hydrogen-free a-SiOC containing 9 at.% carbon (Si42C10O64 cell), reaction Si-C + HBr → Si-Br + H-C of one molecule with one Si-C bond, averaged over 3 representative bonds by rev-vdW-DF2 on r2SCAN+rVV10 geometries (remark: the same calculation in r2SCAN+rVV10 missed its lab check on reaction energies; the glass is a bond-switching model) → reaction energy ΔE referenced to the isolated molecule and the bare glass, negative if favorable 1.22 eV
surface step Rh(acac)3* → Rh(CH3C(O)CHC(CH2)O)(acac)2* + H* on a slab of Rh(211) carrying 0.6 preadsorbed CH3 per nm², 1.78 nm² cell, acac: acetylacetonate by harmonic transition-state theory on RPBE//rev-vdW-DF2 (remark: may be too fast, as any rise to the separated fragments isn't counted) → log10 of the forward rate constant in s⁻¹ at 200 °C -0.4, log10 of the forward rate constant in s⁻¹ at 300 °C 1.6, log10 of the forward rate constant in s⁻¹ at 400 °C 3.1
tetragonal Nb4N3 (space group #139), Sc on the Nb site, most stable of the symmetry-inequivalent sites, chemical-potential limits from the pure elements or the onset of spontaneous vacancies, other compounds neglected by PBEsol on r2SCAN geometries (remark: not checked against measurements) → Sc impurity formation energy in the Nb-rich limit, referenced to bulk Sc -1.53 eV, Sc impurity formation energy in the N-rich limit, referenced to bulk Sc -3.57 eV
otherwise clean Si0.25Ge0.75(001)-2×1, band of the Si-H stretch of SiH bonded to two Ge and Si (one mode per cell) at the reacting site before the step H* + H* → H2(g) (at neighbouring atoms of two dimers in one row (Si-H and Si-H)), 2.5 nm² cell by rev-vdW-DF2 → ω_harm 2081 cm⁻¹